Computed values

Crystal & Symmetry & Method & Result \\
\hline
orthorhombic BaSiO₃ & P2₁2₁2₁ & r2SCAN & mean Bader effective charge QB of Ba 1.66 e; mean Bader effective charge QB of Si 3.30 e; mean Bader effective charge QB of O -1.65 e \\
orthorhombic CsTmMnTe₃ & Cmcm & r2SCAN+rVV10 & mean Bader effective charge QB of Cs 0.78 e; mean Bader effective charge QB of Tm 1.80 e; mean Bader effective charge QB of Mn 0.89 e; mean Bader effective charge QB of Te -1.15 e \\
trigonal NaCdCrCl₆ & P3̄1c & r2SCAN+U+rVV10 & mean Bader effective charge QB of Na 0.89 e; mean Bader effective charge QB of Cd 1.23 e; mean Bader effective charge QB of Cr 1.68 e; mean Bader effective charge QB of Cl -0.63 e \\
Na2RuO4 & P21/c & r2SCAN & mean Bader effective charge QB of Na 0.89 e; mean Bader effective charge QB of Ru 2.19 e; mean Bader effective charge QB of O -0.99 e \\
Cu2MnTi3(PO4)6 & P1 & r2SCAN+U & mean Bader effective charge QB of Cu 1.11 e; mean Bader effective charge QB of Mn 1.99 e; mean Bader effective charge QB of Ti 2.50 e; mean Bader effective charge QB of P 3.91 e; mean Bader effective charge QB of O -1.46 e \\
monoclinic Sr₂TiMoO₆ & C2/m & r2SCAN+U & mean Bader effective charge QB of Sr 1.63 e; mean Bader effective charge QB of Ti 2.37 e; mean Bader effective charge QB of Mo 2.35 e; mean Bader effective charge QB of O -1.33 e \\
triclinic Ac₂CrTeO₈ & P1̄ & r2SCAN & mean Bader effective charge QB of Cr 2.01 e; mean Bader effective charge QB of Ac 2.35 e; mean Bader effective charge QB of Te 3.40 e; mean Bader effective charge QB of O -1.26 e \\
tetragonal TiAlSb & I4/mmm & r2SCAN & mean Bader effective charge QB of Ti 0.87 e; mean Bader effective charge QB of Al 0.58 e; mean Bader effective charge QB of Sb -1.45 e \\
Cr(SO4)2 & C2/m & r2SCAN+U+rVV10 & mean Bader effective charge QB of Cr 2.06 e; mean Bader effective charge QB of S 4.02 e; mean Bader effective charge QB of O -1.26 e \\
hexagonal Ti₄SiC₂Sb & P6̄m2 & r2SCAN & mean Bader effective charge QB of Ti 1.52 e; mean Bader effective charge QB of Si -1.09 e; mean Bader effective charge QB of C -2.05 e; mean Bader effective charge QB of Sb -0.90 e \\
monoclinic Y₄Ta₂Sn₃C₃ & C2/c & r2SCAN & mean Bader effective charge QB of Y 1.65 e; mean Bader effective charge QB of Ta 1.40 e; mean Bader effective charge QB of Sn -1.02 e; mean Bader effective charge QB of C -2.11 e \\
Pr2Pd3Ge5 & Ibam & r2SCAN & mean Bader effective charge QB of Pr 1.57 e; mean Bader effective charge QB of Pd -0.74 e; mean Bader effective charge QB of Ge -0.19 e \\
tetragonal V₂FePt₉ & P4/mmm & r2SCAN & mean Bader effective charge QB of V 1.43 e; mean Bader effective charge QB of Fe 1.03 e; mean Bader effective charge QB of Pt -0.43 e \\
tetragonal YHfAg₄ & P4/mmm & r2SCAN & mean Bader effective charge QB of Y 1.65 e; mean Bader effective charge QB of Hf 1.55 e; mean Bader effective charge QB of Ag -0.80 e \\
tetragonal Ba₂MgZn₄In₃ & P4̄m2 & r2SCAN & mean Bader effective charge QB of Ba 1.22 e; mean Bader effective charge QB of Mg 1.29 e; mean Bader effective charge QB of Zn -0.59 e; mean Bader effective charge QB of In -0.45 e \\
Y4ZnSe3 & I4/mmm & r2SCAN & mean Bader effective charge QB of Y 1.67 e; mean Bader effective charge QB of Zn -1.90 e; mean Bader effective charge QB of Se -1.59 e \\
monoclinic BiGaTe & Pm & r2SCAN+rVV10 & mean Bader effective charge QB of Bi 0.04 e; mean Bader effective charge QB of Ga 0.50 e; mean Bader effective charge QB of Te -0.53 e \\
WFe2Ni9 & P4/mmm & r2SCAN & mean Bader effective charge QB of W 0.84 e; mean Bader effective charge QB of Fe 0.53 e; mean Bader effective charge QB of Ni -0.21 e \\
tetragonal Ca₂IrInC & P4/mmm & r2SCAN & mean Bader effective charge QB of Ca 1.38 e; mean Bader effective charge QB of Ir -0.76 e; mean Bader effective charge QB of In -0.75 e; mean Bader effective charge QB of C -1.24 e \\
monoclinic La₈PdAu₂ & C2/m & r2SCAN & mean Bader effective charge QB of La 0.78 e; mean Bader effective charge QB of Pd -2.02 e; mean Bader effective charge QB of Au -2.10 e \\
La2Pt4In3Ge & P-4m2 & r2SCAN & mean Bader effective charge QB of La 1.68 e; mean Bader effective charge QB of Pt -1.26 e; mean Bader effective charge QB of In 0.51 e; mean Bader effective charge QB of Ge 0.11 e \\
Cu8Se3S3 & R-3m & r2SCAN & mean Bader effective charge QB of Cu 0.54 e; mean Bader effective charge QB of Se -0.60 e; mean Bader effective charge QB of S -0.84 e \\
SrZrWO6 & P-31c & r2SCAN & mean Bader effective charge QB of Sr 1.71 e; mean Bader effective charge QB of Zr 2.66 e; mean Bader effective charge QB of W 3.14 e; mean Bader effective charge QB of O -1.25 e \\
rhombohedral AgScSeS & R3m & r2SCAN & mean Bader effective charge QB of Ag 0.39 e; mean Bader effective charge QB of Sc 1.84 e; mean Bader effective charge QB of Se -1.05 e; mean Bader effective charge QB of S -1.18 e \\